TbVO3 [Pnma] by r2SCAN+rVV10 (remark: 4f levels left out) -> theoretical band gap 0.55 eV